Calculated properties

| crystal | space group | system | method | remark | result |
|---|---|---|---|---|---|
| adsorbate-free Co(0001) | - | F atom (bonded to 3 Co of the surface) of reacted CF2 (split into CF (on Co) and F (on Co)), at a coverage of 1.19/nm² | r2SCAN+rVV10 | other products may be lower | shortest F(adsorbate)–Co(surface) bond length 2.01 Å; longest adsorbate–surface F–Co bond 2.04 Å; vertical offset Δz from the highest non-H atom of the pre-adsorption surface 1.5 Å |
| cubic indium(III) phosphide | No. 216 | substitutional N impurity at the P site paired with a substitutional Si impurity at the In site (NP–SiIn), +1 charge state, C_3v configuration | PBEsol at r2SCAN's lattice | - | defect bond length d_N-Si from a single-k-point calculation in the 64-site supercell 1.805 Å |
| amorphous phase of In-Ga-Zn-O with 3:2:1 cation stoichiometry | - | In atom (bonded to 6 O; to 5 O without the defect; 2.86 Å from the defect) at interstitial H (charge +1; as a hydroxyl; nearest metals Ga at 2.4 Å, Ga at 2.6 Å, Ga at 2.6 Å, In at 2.6 Å and In at 2.9 Å) | DFT (r2SCAN) | not checked against measurements; a learned potential made the glass; without the cell's charged background, about 0.2 eV higher per unit of positive charge; with the core hole its sign may differ | initial-state In 1s core-level binding energy shift relative to the In average in the defect-free film 0.30 eV; initial-state chemical shift of the In 1s XPS binding energy from the same atom's defect-free value 0.29 eV |
| bond scission in Ni(CH$_{2}$CHCH$_{2}$)$_{2}$* to give Ni(CH$_{2}$CHCH$_{2}$)* and CH$_{2}$CHCH$_{2}$* on the NiSi(111) slab terminated by Ni and Si and precovered with silicon at 2.6 atoms/nm² | - | 1.16 nm² surface supercell | harmonic transition-state theory on optB88-vdW//rev-vdW-DF2 | the same calculation in rev-vdW-DF2 missed its lab check on clean surfaces' barriers; may be too fast, as any rise to the separated fragments isn't counted | log10(k$_{f}$/s⁻¹) at 200 °C 10.2; log10(k$_{f}$/s⁻¹) at 300 °C 10.7; log10(k$_{f}$/s⁻¹) at 400 °C 11.0; log10 of the reactive sticking coefficient at 300 °C 0.0 |
| bare Rh(111) substrate | - | ordered monolayer of the alcohol C4H10O (R-OH → RO* + ½ H2, R = butyl) | rev-vdW-DF2 | this kind of calculation missed its lab check | coverage Γ of lowest E per molecule (tested at 4.02, 4.6 and 5.36) 4.02 molecules/nm² |
| gas-phase reaction SnH3Ph → SnH3 + Ph | - | - | a collision-limit estimate on CCSD(T)//PBE0-D3(BJ) | not checked against measurements | log10 of an upper bound on the high-pressure rate constant in s⁻¹ at 200 °C -17.8; log10 of an upper bound on the high-pressure rate constant in s⁻¹ at 300 °C -11.5; log10 of an upper bound on the high-pressure rate constant in s⁻¹ at 400 °C -7.1 |
| Ag$_{3}$Sn | No. 59 | D0a, axes ordered b < c < a, [001] tension with all other stress components relaxed to zero | DFT (r2SCAN) | - | energy relative to the unstrained structure at 13.8% tensile strain 45.2 meV per atom; energy relative to the unstrained structure at 15% tensile strain 51.5 meV per atom |
| fourth transition state in the aqueous cleavage of the Si-N bond of SiF3-NHSi(CH3)3 (a cluster model of SiCN) by acid hydrolysis with H3O⁺ | - | 3 further explicit waters, etchant at 1 mol/L, associative path; at this point: Si-N breaks and H transfer | ωB97M-V/SMD//B3LYP-D4 | - | Wiberg bond index of the Si–N bond to the leaving group 0.09; IAO-derived charge of the silicon center 2.11 e; leaving-nitrogen IAO charge -1.01 e |
| the fourth transition state in the aqueous cleavage of the Si-N bond of Si(NH2)2(OH)-NH2 (a cluster model of silicon nitride) by F⁻ | - | 3 further explicit waters, etchant at 1 mol/L, associative path; at this point: Si-N breaks | B3LYP-D4/C-PCM | - | Si-N bond distance (bond to the leaving group) 2.408 Å; unsigned wavenumber of the imaginary mode 163 cm^-1 |
| La_Ru in a-Ru$_{37}$Ta$_{37}$N$_{26}$ | - | site average | RPBE on r2SCAN geometries | not checked against measurements; a learned potential made the glass; only 2 sites gave a value | E$_{sub}$ with μ_La and μ_Ru set to the bulk elements 1.75 eV |
| NH$_{2}$ overlayer on the Al/Cu-terminated η2-CuAl(001) surface, indexed with b < c < a | - | 1.23 nm² surface supercell | rev-vdW-DF2 | not checked against measurements; the surface itself rearranges | average formation energy per adsorbate at a coverage of 4.1 nm⁻², relative to gas-phase NH$_{3}$ and H$_{2}$ -0.99 eV; average formation energy per adsorbate at a coverage of 5.7 nm⁻², relative to gas-phase NH$_{3}$ and H$_{2}$ -0.92 eV; average formation energy per adsorbate at a coverage of 8.1 nm⁻², relative to gas-phase NH$_{3}$ and H$_{2}$ -0.81 eV |
| Ni (nickel) | No. 225 | B interstitial ($\mathrm{B_{i}}$), ferromagnetic, lowest-energy site, B coordinated by 6 Ni, α-rhombohedral B reference | RPBE | this method missed its lab check on heats of solution | solution energy without ZPE correction 0.13 eV |
| monoclinic hafnia | No. 14 | substitutional La impurity at the Hf site paired with the Cu interstitial ($\mathrm{La_{Hf}}$–$\mathrm{Cu_{i}}$), M$_{tot}$ = 1 μ_B at q = +1, M$_{tot}$ = 0 μ_B at q = 0 | DD-r2SCAN | one vibration describes it poorly; such values missed their lab check | Huang–Rhys factor on the q = +1 potential energy surface, starting from the q = 0 structure 72; effective mode energy in charge state +1, one-dimensional +1/0 configuration coordinate 23 meV; Huang–Rhys factor on the q = 0 potential energy surface, starting from the q = +1 structure 69; effective mode energy in charge state 0, one-dimensional +1/0 configuration coordinate 18 meV; emission linewidth at 0 K for electron capture by the +1 charge state 0.44 eV |
| Zr adatom on a free-standing 1T-HfSe$_{2}$ monolayer with a nearest-neighbour Se divacancy across the layer, one vacancy in the top and one in the bottom face | - | - | r2SCAN+rVV10 | this method missed its lab check; the empty opening is metastable | E$_{sheet}$ + E$_{free}$ atom − E$_{sheet}$+atom at the most stable site 5.12 eV; penetration transition-state energy vs. free atom -3.91 eV; energy at the most stable site relative to bulk Zr 0.83 eV; energy at the through-sheet saddle point with respect to bulk zirconium 2.05 eV; energy relative to an adatom on the pristine sheet at its deepest site -0.65 eV; transition-state energy for passing through the sheet, relative to an adatom on the pristine sheet 0.57 eV |
| LiF surface with (100) orientation | - | ligand transfer F* + Htfac → tfac* + HF (tfac = trifluoroacetylacetonate), which hands tfac to a top Li atom (originally bonded to 5 F), surface unit cell of 1.18 nm² | ωB97M-V//r2SCAN+rVV10 | r2SCAN+rVV10 missed its lab check on barriers; a higher saddle may lie on the way; a lower path may exist; includes a rearrangement after desorption; the barrier may be largely the molecule's release from another site; the saddle may be that of another motion | max_(i<j) (E$_{j}$ − E$_{i}$) along the reaction path, including desorption 1.96 eV |
| amorphous In-Ga-Zn oxide (In:Ga:Zn = 5:1:3) | - | Zn atom (bonded to 4 O; 2.02 Å from the defect) at an O vacancy (charge +2; the missing O was bonded to 2 In and 2 Zn; nearest metals Zn at 1.8 Å, Zn at 2.0 Å, In at 2.4 Å, In at 2.4 Å and Ga at 3.1 Å) | DFT (r2SCAN) | not checked against measurements; a learned potential made the glass; includes a lasting rearrangement of the glass; without the cell's charged background, about 0.2 eV higher per unit of positive charge; with the core hole its sign may differ | initial-state Zn 1s core-level binding energy shift relative to the Zn average in the defect-free film 0.31 eV; initial-state chemical shift of the Zn 1s XPS binding energy from the same atom's defect-free value 0.10 eV |